compound & symmetry & system & theory & remark & result \\
\hline
monoclinic HgAg2GeSe3Te & Cm & (0 1 0) surface, 4.2 Å thick film & HSE06 & - & calculated E_gap 2.48 eV \\
Pb3CdSeTe3 & Amm2 & - & PET-OMat-S (machine-learned potential) & - & ΔHf -0.42 eV/atom \\
monoclinic Sn2Ni3 & C2/m & As replacing Sn (6-fold site), 1/12 substitution & PET-OMAD-S (machine-learned potential) & - & substitution energy E_sub 0.26 eV \\
Y2IrPt3Al4 & P-4m2 & La substituting for Y, 1 in 8 & HSE06 & - & near-Fermi-level density of states (DOS, window half-width ≈ 0.4 eV) 0.446 states/eV per atom \\
tetragonal GaPd2CaGe & P4/nmm & (1 0 0) surface, 6.2 Å thick film & r2SCAN & - & vacuum work function 3.88 eV \\
rhombohedral Ag3NO3Se & R3c & Ca replacing Ag, 1/12 substitution & PBEsol & - & calculated widest DOS gap near the Fermi level EF 0.318 eV; calculated HOMO-LUMO energy gap ΔEHL 0.000 eV \\
orthorhombic AgAu & Pmma & (0 0 1) surface, 10.0 Å thick film & r2SCAN & - & specific surface energy 0.90 J m⁻² \\
orthorhombic Mn2SrSiGe & Cmcm & - & PBEsol+SOC & doubtful: the result may owe much to the strain of another method's geometry & total magnetic moment per atom 1.27 Bohr magnetons per atom \\
hexagonal W5Nb2C7 & P-6m2 & B replacing C (site 2 of 4), doped with 14.3% boron & r2SCAN & - & near-Fermi-level density of states (DOS, window half-width ≈ 0.4 eV) 0.399 states/eV per atom \\
BaCa2Sn & Cmcm & (001) surface, 9.0 Å film & HSE06 & - & vacuum work function 2.43 eV \\
LaLi3As2 & - & (10-10)-oriented slab, approximately 11 Å thick & PBEsol & - & cell parameter a 4.308 Å; lattice parameter b 6.960 Å; mean distance to the closest neighbouring atom 2.594 Å; thickness between the outermost atoms 10.07 Å \\
tetragonal AlSc2YC & P4/mmm & Lu replacing Y, 1/8 substitution & optB88-vdW & doubtful: the average over energy may be far from the value at the Fermi level itself, and can even change the other way & near-Fermi-level density of states (DOS, window half-width ≈ 0.4 eV) 0.428 states/eV per atom \\
tetragonal Ni4Mg2C & I41/amd & (0 0 1) surface, 5.6 Å thick film & BLYP & - & vacuum work function 3.19 eV \\
orthorhombic AlGa2Ru3 & Cmmm & - & PBEsol & - & ΔHf -0.42 eV/atom \\
monoclinic AlNaSe2 & C2/m & (0 0 1) surface, 16.9 Å thick film & HSE06 & - & ionization potential (IP) 6.86 eV \\
monoclinic Zn5SSe2Te2 & Cm & neutral Zn vacancy (next to 1 S and 3 Se), pure-element reservoirs, 30-atom supercell & r2SCAN & - & defect formation energy 3.27 eV \\